Calculated properties

When Ru on Ta's site in Ta [P42/mnm] (the lowest of the inequivalent sites) is calculated with optB86b-vdW on r2SCAN geometries (remark: not checked against measurements), the solution energy of Ru relative to bulk Ru is -0.95 eV.

When Zn4 cluster adsorbed on the clean (-111) surface of monoclinic HfO2 (adsorbed without reacting with the surface) is calculated with rev-vdW-DF2 (remark: the same calculation in r2SCAN+rVV10 missed its lab check), the energy of the heaped or upright form less the flat-lying form is 0.00 eV.

We ran r2SCAN+rVV10 on rescaled rev-vdW-DF2 geometries on F in place of one Co atom 4.0 Å below the ferromagnetic Co(0001) surface (remark: the same calculation in rev-vdW-DF2 missed its lab check on pure metals) and found that its energy to replace cobalt with fluorine, using ferromagnetic solid cobalt and gas-phase HF minus ½ H2 as reservoirs is 2.92 eV.

We ran scalar-relativistic r2SCAN on a free pair of neutral chlorine and lutetium atoms (lowest state found, E(AB) − E(A) − E(B)) (remark: not checked against measurements) and found that its interaction energy at a separation of 0.3 Å is 7074.2 eV, its interaction energy at a separation of 0.35 Å is 4720.4 eV, its interaction energy at a separation of 0.4 Å is 3268.8 eV, its interaction energy at a separation of 0.45 Å is 2308.9 eV, its interaction energy at a separation of 0.5 Å is 1650.5 eV and its interaction energy at a separation of 0.6 Å is 893.9 eV.

When an O atom (bonded to 1 In, 1 Ga and 2 Zn; 3.77 Å from the defect) at interstitial H (charge -1; as a hydroxyl; nearest metals Zn at 2.4 Å, Ga at 2.5 Å, Zn at 2.6 Å, Ga at 2.7 Å and Zn at 2.7 Å) in amorphous In-Ga-Zn oxide (In:Ga:Zn = 1:2:1) is calculated with r²SCAN (remark: not checked against measurements; a learned potential made the glass; it may ionize in a larger cell; metals trap two of the electrons, and in HSE06 such forms are almost never as stable as charge +1; without the cell's charged background, about 0.2 eV higher per unit of positive charge; with the core hole its sign may differ), the O 1s binding energy shift in the initial-state approximation, relative to the O mean in the pristine film is 0.07 eV and the initial-state O 1s core-level shift (CLS) from the same atom's binding energy in the pristine structure is -0.03 eV.

When RhGe [Pnma] (r2SCAN cell and atomic positions, with c > a > b) is calculated with r²SCAN, the ρ₀λ product along a (constant mean free path approximation) is 32.7 ×10⁻¹⁶ Ω m², the resistivity–mean free path product for transport along b, constant-λ approximation is 7.73 ×10⁻¹⁶ Ω m², the (ρ₀λ)_c, constant mean free path is 18.5 ×10⁻¹⁶ Ω m² and the resistivity-mean free path product ρλ in the constant-λ approximation (from the orientationally averaged conductivity) is 14.0 ×10⁻¹⁶ Ω m².

When one W adatom on W(110) with substitutional Ni at x = 0.25 in the first atomic layer is calculated with RPBE (remark: not checked against measurements; the added element's arrangement is assumed), the lowest-barrier direction's hop activation energy is 1.347 eV and the barrier for replacement of a surface-layer atom by the adatom (exchange process) is 1.367 eV.

We ran r²SCAN on a Zn atom (bonded to 4 O; 3.84 Å from the defect) at interstitial H (charge -1; as a hydroxyl; nearest metals Ga at 2.4 Å, Zn at 2.6 Å, In at 3.0 Å, Ga at 3.1 Å and Zn at 3.3 Å) in amorphous In-Ga-Zn oxide (In:Ga:Zn = 1:3:2) (remark: such values missed their lab check; a learned potential made the glass; metals trap two of the electrons, and in HSE06 such forms are almost never as stable as charge +1; includes a lasting rearrangement of the glass) and found that its C_Q (e²qQ/h) of ⁶⁷Zn is 21.1 MHz and its asymmetry parameter η of the electric field gradient tensor is 0.58.

We ran transition-state theory on r2SCAN+rVV10 on the etch step (*Si)2(*SiF)SiF + H2O(g) → (*Si)2SiF(OH) + *SiHF (H2O breaking the Si-Si dimer bond) on Si(100)-(2×1), with one F on each dimer atom (1.18 nm² cell) (remark: this method missed its lab check on barriers) and found that its log base 10 of the number of barrier crossings per second per open site from the gas at 25 °C and 1 Torr is -8.5, its log base 10 of the number of barrier crossings per second per open site from the gas at 250 °C and 1 Torr is -3.8, its log base 10 of the number of barrier crossings per second per open site from the gas at 600 °C and 1 Torr is -1.3, its log10(k/s⁻¹) for barrier crossing from the adsorbed state at 25 °C is -6.8, its log10(k/s⁻¹) for barrier crossing from the adsorbed state at 250 °C is 1.2 and its log10(k/s⁻¹) for barrier crossing from the adsorbed state at 600 °C is 5.4.

When a surface Ru atom (bonded to H and 9 Ru, and to Si of the adsorbate; 1.2 Å below the adsorbate-free surface's top heavy atom) beside intact adsorbed SiH3(NiPr2) on Ru(0001)-p(2×2)-O (θ = 1/4, hcp sites) (coverage = 0.99/nm2) is calculated with r2SCAN+rVV10 (remark: at best metastable, as a reacted form is lower), the bond distance R(Ru–H) is 1.73 Å, the shortest Ru-Ru bond distance is 2.59 Å, the upper end of the Ru–Ru bond-length range is 2.72 Å and the d(Ru–Si_ads) is 2.95 Å.

When gaseous SiHFI (name: fluoroiodosilyl radical) is calculated with CCSD(T)//ωB97X-D3(BJ), the adiabatic IP is 7.69 eV.

When an extra Sn atom in hydrogenated amorphous silicon nitride (SiN:H) with 20% H (Fermi level at mid-gap) is calculated with r2SCAN+rVV10 on r2SCAN geometries (remark: not checked against measurements; the glass is a bond-switching model; no lower charge was tried; the guest binds to a flaw of the glass in some cells), the ground-state charge state is 0.00 e.

We ran ωB97M-V//ωB97X-D3(BJ) on gaseous InMe3(CO) (name: carbonyltrimethylindium) and found that its weight of C-centered 2p orbitals in the relaxed anion's excess-electron orbital is 62 %, its weight of O-centered 2p orbitals in the relaxed anion's excess-electron orbital is 24 %, its proportion of the added electron's orbital lying outside the occupied shells of the free atoms at the optimized anion geometry is 7 % and its r_rms of the extra electron's orbital in the relaxed anion is 1.9 Å.

We ran transition-state theory on HSE06-D3(BJ)//r2SCAN+rVV10 on the reaction Ru(CO)3(tmm·H)* + H2 → Ru(CO)2(tmm·H)(H2)* + CO on OH-terminated a-SiO2 (4.1 groups/nm²) following O–H* + Ru(tmm)(CO)3(g) → O–Ru(CO)3(tmm·H)* (supercell area 1.45 nm², p_gas = 10 Pa) (remark: not checked against measurements; a lower path may exist; one patch of a glass that a learned potential made; the ligand could probably leave far faster unaided; the slab has a lower form; with estimated vibrations) and found that its base-10 logarithm of the unimolecular rate constant from the adsorbed state in s⁻¹ at 250 °C is -2.8.

When an O atom (bonded to 2 In and 1 Ga at 1.85 to 2.20 Å) in amorphous mixed oxide of indium, gallium and zinc in the atomic proportions 1:1:2 (pristine, quenched model 1) is calculated with r2SCAN with semicore states (remark: such values missed their lab check; a learned potential made the glass), the oxygen-17 quadrupolar coupling C_Q is 4.10 MHz.

We ran RPBE//rev-vdW-DF2 on the reaction Al(CH2CHCH2)I* → Al(CH2CHCH2)* + I* on Al/Rh-terminated RhAl(110) (remark: this method puts whole depositions too far uphill) and found that its ΔE_rxn (species adsorbed separately) is -0.52 eV.

We ran optB88-vdW on rev-vdW-DF2 geometries on an ordered monolayer of the amine C12H27N (R-NH2 → RNH2*, R = dodecyl) on bare monoclinic ZrO2(-111) substrate (2.25 molecules per square nanometre, with 1 in the computational cell) (remark: not checked against measurements) and found that its reaction energy per molecule relative to the uncoated surface and gas-phase molecules (negative = favorable) is -2.67 eV.

We ran LDA on Mg-doped wurtzite ZnO with Mg on 66.7% of cation sites ((0001) film, in-plane biaxial strain -1%, a single quasi-random Mg32Zn16O48 configuration) (remark: not checked against measurements) and found that its unit-cell parameter a is 3.196 Å and its c is 5.121 Å.

We ran RPBE+D4 on Cl substituting for Si at the coincidence interface of Pnma NiSi(010) with two sheets of graphene (one solute in every 1.13 nm², 4:21 surface cells coincident, 12.6° twist, graphene lattice strained by 2.4% and 1%) (remark: the same calculation in r2SCAN missed its lab check; an idealized interface, with no sites tried inside the graphene) and found that its ΔW_sep per solute atom (Rice-Wang), solute on the NiSi fracture surface, negative for embrittlement is -0.70 eV.

When the gas-phase dissociative ionization e⁻ + BH2(NEt2) → BH(NEt2) + H⁺ + 2 e⁻ is calculated with ωB97M-V//ωB97X-D3(BJ) (remark: not checked against measurements), the thermodynamic threshold (T = 0 K) is 18.03 eV.

We ran GGA-PBEsol on Y substituting for Al at the (10-14) twin boundary in corundum Al2O3 (in charge state 0, with 0.67 nm² of boundary area per solute atom) (remark: not checked against measurements; the fracture surfaces are metastable) and found that its change in ideal work of separation per segregant atom, Rice-Wang thermodynamic model, segregant at its most favourable site on either fracture surface (negative if embrittling) is -1.04 eV.

When the gas-phase reaction GaCl2(NEtMe) → GaCl(NEtMe) + Cl is calculated with PBE0-D3(BJ) (remark: not checked against measurements), the reaction enthalpy for bond cleavage at 298 K is 416.2 kJ/mol and the entropy of reaction at 298 K and 1 bar is 131 J/(mol K).

We ran transition-state theory with Eckart tunneling on PBE0-D3(BJ)//ωB97X-D3(BJ) on the gas-phase oxidative addition Ru(C2H5)Cp(CO) + SiH4 → RuH(C2H5)(SiH3)Cp(CO) (remark: the same calculation in ωB97M-V missed its lab check on rates; part of the path wasn't followed, so the barrier may be higher; may be far slower at low pressure) and found that its log10 of the bimolecular rate constant in cm³/(molecule·s) at 100 °C (high-pressure limit) is -19.3, its log10 of the bimolecular rate constant in cm³/(molecule·s) at 200 °C (high-pressure limit) is -17.8, its log10 of the bimolecular rate constant in cm³/(molecule·s) at 300 °C (high-pressure limit) is -16.8 and its log10 of the bimolecular rate constant in cm³/(molecule·s) at 400 °C (high-pressure limit) is -16.1.

We ran HSE06 on r2SCAN geometries on an O atom (bonded to 4 In at 2.16 to 2.45 Å) in amorphous mixed oxide of indium, gallium and zinc in the atomic proportions 4:1:1 (pristine, quenched model 3) (remark: such values missed their lab check; a learned potential made the glass) and found that its oxygen-17 quadrupolar coupling C_Q is 1.49 MHz.

We ran r²SCAN on Al on Pt's site in a stack of monoclinic HfO2(010) between Pt(111) electrodes (electrode plane in contact with the oxide, interface 1, first shell of 1 O + 9 Pt, defect coverage 9.4×10¹³ cm⁻²) (remark: one site in one model; only its sign was checked against measurements) and found that its shift of the metal/oxide barrier for electrons (positive toward higher effective work function) is -0.02 eV.

We ran r2SCAN+rVV10 on initially bare Al(110), after adsorbing 8.9 S per nm² (0.90 nm² cell) (remark: a rebuilt layer, which a real surface needn't reach) and found that its broken backbonds per supercell is 16.

When *Co(CH2CHCH2)(CO)2 → *Co(CH2CHCH2)(CO) + *CO on the Si-terminated (111) facet of CoSi2 is calculated with rev-vdW-DF2 (remark: this method missed its lab check; no saddle, as the path falls straight to the products), the E_max(proposed path) − E(adsorbed reactant) is 0.20 eV.

We ran HSE06 on nitrogen vacancy near the SiO2/GaN(1-100) interface (6.2-Å depth into GaN relative to interface 2, bonded to 4 Ga atoms) (remark: one site in one model; this method missed its lab check) and found that its E_t − E_v (+3/+1), GaN is 0.38 eV, its thermodynamic transition level (+3/+1), energy below the conduction band edge of GaN is 2.83 eV, its Fermi level above the amorphous SiO2 VBM at which charge states +3 and +1 have equal formation energy is 1.65 eV, its (+3/+1) charge transition level below the CBM of amorphous SiO2 is 5.82 eV, its E_t − E_v (+1/0), GaN is 3.02 eV and its thermodynamic transition level (+1/0), energy below the conduction band edge of GaN is 0.19 eV.

We ran rev-vdW-DF2 on r2SCAN+rVV10 geometries on individual Sb atom on a free-standing 1H-MoTe2 monolayer in which O occupies one Te site of the upper Te plane (remark: not checked against measurements; assumes that the spin changes freely) and found that its E_a for penetration of the sheet from above, from the landing site is 2.32 eV and its activation energy for passing through the sheet from below, starting from the landing site is 2.16 eV.

When the O-site N dopant in amorphous InGaZnO (In/Ga/Zn = 2/1/3) (O site, d(O–Zn) = 1.98, 2.02 Å and d(O–In) = 2.07, 2.23 Å in the defect-free cell, E_F = E_CBM, chemical potentials from ½N2 and ½O2) is calculated with HISS (remark: a learned potential made the glass; not checked against measurements, and a related check on crystals missed; one site in one model), the defect formation energy E^f[X^q] for q = +1 is 6.69 eV and the defect formation energy E^f[X^q] for q = -1 is 3.86 eV.

We ran rev-vdW-DF2 on the reaction HfBr3* → HfBr2* + Br* on Hf/N-terminated HfN(100) (remark: the program warned about an electronic state) and found that its transition-state Hf–Br bond length for the bond being broken is 3.45 Å, its modulus of the imaginary harmonic frequency of the transition structure on a rigid slab is 42 cm^-1, its net atomic Bader charges summed over the adsorbate in the transition state is -0.83 e and its ΔZPE‡ (forward) is -0.01 eV.

We ran r2SCAN+rVV10 on cubic (B1) AlN with 4.17% cation-site Hf and 4.17% anion-site C substitution (zero stress, one Al46Hf2C2N46 special quasirandom structure (SQS)) and found that its effective coordination number of Al is 6.0, its average bond length of Al is 2.031 Å, its effective coordination number of Hf is 5.9, its average bond length of Hf is 2.130 Å, its effective coordination number of N is 5.9 and its average bond length of N is 2.034 Å.